With HSE06 on r2SCAN geometries, we obtain for an O atom (bonded to 3 In and 1 Zn; 2.86 Å from the defect) at an O vacancy holding one H (charge -1; as H on metal; the missing O was bonded to 2 In and 1 Ga; nearest metals Ga at 1.7 Å, In at 2.6 Å, Ga at 3.2 Å, Zn at 3.3 Å and In at 3.5 Å) in amorphous InGaZnO₄ with a low mass density of 4.75 g cm⁻³ (remark: such values missed their lab check; a learned potential made the glass; it may ionize in a larger cell; metals trap two of the electrons, and in HSE06 such forms are almost never as stable as charge +1) a quadrupole coupling C_Q of ¹⁷O of 2.46 MHz.
With r2SCAN-D4/SMD//B3LYP-D4 with 12 explicit outer waters, we obtain for the aqueous equilibrium [Ce(C3H3O4)(H2O)7]²⁺ + H2O ⇌ [Ce(C3H2O4)(H2O)8]⁺ + H⁺ (ligand, in any protonation state: malonate) (remark: the same calculation in ωB97M-V/SMD missed its lab check; the method's mean absolute error on like measurements is 2.6 log units; Ce's f orbital was held fixed, which can move it by several kJ/mol) a pKa at 25 °C of 1.2.
With hybrid DFT (HSE06), we obtain for interstitial H (Hᵢ) in GaP (charge 0, spin 1/2, about C3v symmetry, nucleus: P with 1 H at 1.50 Å and 4 Ga at 2.38 to 2.63 Å, 2.63 Å from the atom with the most spin) (remark: this charge is never the stable one) a net spin on the atom (in its Voronoi cell) of 0.083 electrons, a net s spin on the atom (in its PAW sphere) of 0.005 electrons, a net p spin on the atom (in its PAW sphere) of -0.028 electrons and a net d spin on the atom (in its PAW sphere) of 0.046 electrons.
With LAK on r2SCAN geometries, we obtain for an O atom (neighbours Ga at 1.85 Å (which has 4 O), Ga at 1.86 Å (3 O), Zn at 2.00 Å (5 O); 3.38 Å from the defect) at an O vacancy (charge +1; the missing O was bonded to 2 Ga and 2 Zn; nearest metals Zn at 1.9 Å, Ga at 2.0 Å, Ga at 2.5 Å, Zn at 2.6 Å and Zn at 3.1 Å) in amorphous ternary oxide containing gallium and zinc in a mole ratio of 1 to 1 (remark: a learned potential made the glass; this form is never the stable one in HSE06) a net s spin on the atom (in its PAW sphere) of 0.003 electrons and a net p spin on the atom (in its PAW sphere) of 0.052 electrons.
Calculations on a C atom (in C5O5W; bonded to O and W; one of 5 alike) of reacted W(CO)6 (split into C5O5W (on Mo and O) and CO (on Mo)) on 0.5 ML O(3-fold hollow)/Mo(110)-(2×1) (coverage 0.89 × 10¹⁴ cm⁻²) with r2SCAN on r2SCAN+rVV10 geometries (remark: other products may be lower) yield a Bader charge of C (ground state) of 0.93 e, a Bader charge of C (with the core hole, counting its charge) of 0.28 e, an adsorbate's gain of Bader electrons with the core hole (which overstates the charge transfer) of 0.86 and a range of the initial-state C 1s shifts over the like atoms (highest less lowest) of 0.56 eV.
Calculations on CH3CHO adsorbed on Co/Si-terminated CoSi2(110) with detailed balance with unit sticking on r2SCAN+rVV10//rev-vdW-DF2 (remark: the same calculation in rev-vdW-DF2 missed its lab check on binding energies) yield a log10 of the desorption rate constant in s⁻¹ (200 °C) of -1.8, a log10 of the desorption rate constant in s⁻¹ (300 °C) of 1.6 and a log10 of the desorption rate constant in s⁻¹ (400 °C) of 3.9.
Calculations on WSi₂ (I4/mmm) (C11b phase, under uniaxial compressive stress along [110]) with DFT (r2SCAN) (remark: past the first instability in r2SCAN) yield a stiffness of the softest long-wavelength acoustic wave (at 16% compressive strain) of 56.1 GPa.
With DFT (LDA), we obtain for a stack of two identically oriented 1H-WSe₂ monolayers with no lateral offset (compressed along the stacking direction at 0.5 GPa, stacking written bottom first, anions in caps) (remark: not checked against measurements) an energy (enthalpy) relative to AbA BcB stacking of 89.28 meV per unit cell and an interlayer spacing between the facing atomic planes of 3.711 Å.
Calculations on the reaction N-H* + Ru(C6H6)(chd) → N-Ru(C6H6)(chd·H)* (Ru(C6H6)(chd) = (benzene)(1,3-cyclohexadiene)ruthenium) on AlN(0001) with 3/4 ML NH₂ and 1/4 ML NH₃ on the top-layer Al atoms (slab cell with a surface area of 1.00 nm²) with rev-vdW-DF2//r2SCAN+rVV10 (remark: r2SCAN+rVV10 missed its lab check on barriers; a lower path may exist; the polar slab has an unscreened field) yield an activation barrier (from the adsorbed state) of 2.42 eV and a transition-state energy (relative to the separated reactants) of 1.89 eV.
Calculations on the reaction Ge2H6(g) → GeH3* + GeH3* (dissociative adsorption) at two bonded surface atoms (bare Ge and bare Ge) on H-terminated Ge(110) except at the reaction site (lateral cell area of 1.36 nm²) with rev-vdW-DF2//r2SCAN+rVV10 (remark: r2SCAN+rVV10 missed its lab check on barriers; other bonds change too; the product isn't quite the equation's) yield a reverse barrier of 0.70 eV.
With r2SCAN+rVV10//rev-vdW-DF2, we obtain for the elementary step CHNH* → HCN* + H* at the Ni/Si-terminated (111) surface of NiSi (remark: not checked against measurements) a reaction energy (each species adsorbed separately) of -0.28 eV.
Calculations on the entrance-channel complex of the gas-phase ScCl₃ + SiH(CH₃)₃ → ScHCl₂ + SiCl(CH₃)₃ exchange reaction (total electron spin 0) with r2SCAN-D4//ωB97X-D3(BJ) (remark: not checked against measurements) yield an enthalpy at 298 K relative to the separated reactants of -74.2 kJ/mol.
Calculations on a surface Ru atom (bonded to 9 Ru, and to F of the adsorbate; 1.2 Å below the adsorbate-free surface's top heavy atom; one of 2 alike) beside intact adsorbed HfF4 on O(2×2)/Ru(0001) surface with hcp-site O at 1/4 ML coverage (coverage 0.99 × 10¹⁴ cm⁻²) with r2SCAN ΔSCF on r2SCAN+rVV10 geometries (remark: its lab check passed, but had no case like this) yield a core-level Ru 3d5/2 binding energy (from the Fermi level, calibrated to one measured line) of 279.65 eV, a core-level Ru 3d5/2 binding-energy shift (relative to the substrate's own line) of -0.35 eV, an initial-state part of the Ru 3d5/2 shift (relative to the substrate's own line) of -0.29 eV and a final-state (screening) part of the Ru 3d5/2 shift (relative to the substrate's own line) of -0.06 eV.
Calculations on decomposition of surface-bound CHCHCHCHCHC to CHCCHCHCHC* and H* on Ru/Si-terminated CsCl-type RuSi (110) with optB88-vdW//rev-vdW-DF2 (remark: the same calculation in rev-vdW-DF2 missed its lab check; the barrier may be too low, as DFT didn't follow the whole path) yield an activation barrier from the adsorbed reactant of 0.96 eV.
With DFT (r2SCAN), we obtain for Cu on In's site in bixbyite In2O3 (Ia-3) (in its lowest form at each charge) (remark: the supercell may bias an open shell's anisotropy; not checked against measurements) a lowest principal value of the elastic dipole (positive if it expands the crystal) (charge -1, Fermi level at the valence band top) of -6.9 eV, a middle principal value of the elastic dipole (positive if it expands the crystal) (charge -1, Fermi level at the valence band top) of -2.9 eV and a highest principal value of the elastic dipole (positive if it expands the crystal) (charge -1, Fermi level at the valence band top) of -0.7 eV.
With DFT (r2SCAN), we obtain for a Zn atom (bonded to 5 O; 3.79 Å from the defect) at an O vacancy (charge 0; the missing O was bonded to 1 Ga and 2 Zn; nearest metals Zn at 1.6 Å, Ga at 1.6 Å, Zn at 2.2 Å, Zn at 2.6 Å and Ga at 3.3 Å) in amorphous In-Ga-Zn-O (In:Ga:Zn = 1:3:6) (remark: such values missed their lab check; a learned potential made the glass) a quadrupole coupling C_Q of ⁶⁷Zn of -5.4 MHz and a field-gradient asymmetry η of 0.51.